PBE run on nickel monoaluminide (space group Amm2), Pm starting geometry finished: density = 5.709 g/cc, avg. NN distance rNN = 2.467 angstrom, cell length a = 3.550 angstrom, b lattice parameter = 7.606 angstrom, unit cell dimension c = 7.383 angstrom, minimum pair distance r_min around Ni sites = 2.357 angstrom; vs experiment: NiAl (B2, Pm-3m): density = 5.9 g/cm³ (approximate)